| formula | system | theory | remark | ground-state Bader charge of N [e] | Bader charge of N with the core hole (hole charge included) [e] | spread of the N 1s initial-state shifts across like atoms (highest minus lowest) [eV] |
|---|---|---|---|---|---|---|
| NH2/NH3-terminated GaN(0001) (3:1, one adsorbate on each top Ga atom) | surface N atom (bonded to 4 Ga; 2.6 Å below the surface's top heavy atom; one of 12 alike) | r²SCAN on r²SCAN+rVV10 geometries | the slab has an unscreened polarization field | -1.61 | -1.34 | 0.14 |